Simulation summary

tetragonal HfPb4Ba2O8 (space group I4/mmm) | SevenNet-0 (machine-learned potential) | volume: 19.6 Å³/atom